Simulation summary

amorphous SiO2 bearing 4.1 OH groups per square nanometer, surface O atom (bonded to Si, and to B of the adsorbate; accepting an H bond from O; 0.7 Å below the adsorbate-free surface's top heavy atom) beside reacted BH3 (split into BH2 (on O) and H (on Si)), coverage 0.69 per nm² | r2SCAN+rVV10 (remark: one small patch, and a learned potential made the glass; the surface is metastable, as it has a lower form; other products may be lower) | r(O-Si) 1.65 angstrom | substrate–adsorbate bond distance d(O–B) 1.37 angstrom | accepted H-bond length (H···acceptor, O donor) 1.90 angstrom